| Formula | Symmetry | Theory | Remark | Result |
|---|---|---|---|---|
| sodium indium titanium sulfide Na$_2$InTiS$_4$ | P2/m | r2SCAN meta-GGA | - | magnetic moment per atom 0.00 μ_B/atom |
| NbVSe4 | P2/m | r2SCAN+rVV10 | - | 4d orbital population per Nb atom (occupied states) 4.0; 3d orbital population per V atom (occupied states) 3.8; occupied V 3d band center relative to the Fermi level -2.05 eV; 4p orbital population per Se atom (occupied states) 4.4; occupied Se 4p band center relative to the Fermi level -3.09 eV |
| strontium cobalt nitride SrCo$_2$N$_2$ | Ibam | r2SCAN meta-GGA | elastically unstable | ρ 5.17 g cm⁻³ |
| strontium rhodium iridium boride Sr$_2$Rh$_3$Ir$_2$B$_4$ | Fmmm | r2SCAN meta-GGA | - | B quadrupolar coupling magnitude 0.876 MHz; highest NQR transition frequency for B 0.459 MHz |